DFT results

Task: estimate the r2SCAN+D3(BJ) result for AsFSe (space group P2_1).
Answer: static permittivity 8.0

Q: What does DFT (PBEsol) give for Ag2MgS3SeZr (space group Pm) (remark: doubtful)?
A: The static permittivity is 33.6.

Task: estimate the DFT (r2SCAN) result for C13H11Br2N2Sb (space group Cm) (at a pressure of 2 GPa).
Answer: static permittivity 5.3

Q: What does DFT (PBEsol) give for MgCdC2N4 (space group R-3m)?
A: The static permittivity is 10.1.

Task: estimate the r2SCAN+D3(BJ) result for ordered Sn1.5SiGe0.5N4 (space group Cm).
Answer: static permittivity 20.0

Q: What does DFT (PBEsol) give for Cs3I2ORb (space group Immm) (remark: doubtful)?
A: The static permittivity is 9.2.

Q: What does DFT (PBEsol) give for FeH6Yb2 (space group Fm-3m)?
A: The static permittivity is 10.8.

Q: What does DFT (PBEsol) give for BeO2 (beryllium peroxide) (space group Pa-3)?
A: The static permittivity is 13.2.

Q: What does DFT (PBEsol) give for AsB4P3 (space group I-42m) (uniaxially strained by -2% along [001]) (remark: doubtful)?
A: The static permittivity is 9.7.

Task: estimate the DFT (PBEsol) result for Ag2Ge4O9 (space group Pca21) (remark: doubtful).
Answer: static permittivity 14.7

Q: What does AM05 give for zinc-blende silicon carbide (+1% (111) biaxial strain)?
A: The static permittivity is 10.5.
In experiments on unstrained SiC (3C, F-43m), the static permittivity is 10.

Task: estimate the DFT (PBEsol) result for Zn2SiO4 (space group I-42d) (-2% uniaxial strain along [001]).
Answer: static permittivity 9.4
As measured, unstrained Zn2SiO4 (willemite, R-3) has a static permittivity of 6.5 (ceramic, microwave frequency, up to 97% dense).